Computed values

r²SCAN+rVV10 gives the clean GaAs(110) surface after uptake of 3.0 Cl atoms/nm² (periodic surface cell, 1.35 nm² in area) (remark: a rebuilt layer, which a real surface needn't reach; from a provisional projection) a mean ICOHP of the intact back bonds to As before the modification (surface Ga bonded to 1 Cl of the added atoms) of -5.17 eV and a mean ICOHP of the intact back bonds to As after the modification (surface Ga bonded to 1 Cl of the added atoms) of -5.15 eV.